Simulation summary

With r2SCAN on HSE06 geometries, we obtain for P_Si-H_i in beta-Si3N4 (charge +1, spin 1/2, about C1 symmetry, nucleus: N with 3 Si at 1.73 to 1.75 Å, 2.41 Å from the atom with the most spin) (remark: this charge is never the stable one) a ¹⁴N nuclear quadrupole coupling constant of -2.28 MHz and a spin density integrated over the atom's Voronoi cell of 0.051 electrons.
With r2SCAN+rVV10 with PBEsol's Born charges and ε∞, we obtain for the perovskite modification of SrTiO3 ((111) film clamped to the lattice of LaNiO3, space group C2/m, pseudocubic axes a ≤ b ≤ c, single domain at 0 K and fixed strain) (remark: this method missed its lab check; functionals disagree over twofold along one direction; omits the quantum motion that keeps real SrTiO3 non-polar) a directionally averaged static relative permittivity εr of 248, an out-of-plane static dielectric constant of 388, an εa(0) of 245, a b-axis static k value of 249 and a static εr along c of 249.
Calculations on SrTiO3 perovskite with 2 N on O sites and 1 oxygen vacancy per 8 f.u. (min-energy config. found, stress = 0, SG Pm) with r2SCAN+rVV10 (remark: not checked against measurements) yield a normalised weight w_O at the valence band edge of 0.58, a normalised weight w_N at the valence band edge of 0.32, a normalised weight w_Ti at the valence band edge of 0.06 and a Ti contribution to the conduction band minimum of 0.94.
With r²SCAN, we obtain for wurtzite AlN with Ga on 8.33% of the cation sites (stress-free, one quasi-random Al44Ga4N48 cell, lowest unconstrained path found for polarization reversal in 48 formula units) (remark: not checked against measurements) an energy barrier for polarization reversal of 90.6 meV per formula unit.
With ωB97M-V/SMD//B3LYP-D4 with no outer waters, we obtain for aqueous [TeOF(OH)4]⁻ (octahedral, singlet) a Wiberg bond order of the Te–F bond of 0.40, a Te–oxo Wiberg bond index of 0.94, a smallest WBI between Te and coordinated OH⁻ of 0.56 and a largest Wiberg index between tellurium and any coordinated OH⁻ of 0.60.
Calculations on isolated Pd atom on substrate-free 1H-MoSe2 single layer with two side-by-side through-thickness Se divacancies (at the top of the penetration barrier) with r2SCAN+rVV10 yield an E_def of the sheet of 0.46 eV.
Calculations on the Si-terminated PtSi(011) slab with Ni substituted at one Si site 5.1 Å below the surface (axis convention b < a < c) with rev-vdW-DF2 (remark: this method missed its lab check on pure metals) yield an energy of substituting an atom from ferromagnetic solid nickel for silicon, with the removed atom going to solid silicon of 0.96 eV.
With LAK on r2SCAN geometries, we obtain for a Ga atom (neighbours O at 1.82, 1.92 and 1.92 Å; nearest metal Zn at 3.06 Å; 1.77 Å from the defect) with the most spin in its sphere at an O vacancy (charge +1; the missing O was bonded to 2 Ga and 1 Zn; nearest metals Ga at 1.8 Å, Zn at 2.2 Å, Ga at 2.9 Å, Zn at 2.9 Å and Ga at 3.2 Å) in amorphous gallium-zinc oxide (1:1 Ga:Zn) (remark: a learned potential made the glass; this form is never the stable one in HSE06) a local s spin magnetization inside the PAW sphere of 0.140 electrons, an α minus β p-electron population in the atom's PAW sphere of 0.120 electrons and a d-orbital spin population in the atom's PAW sphere of 0.000 electrons.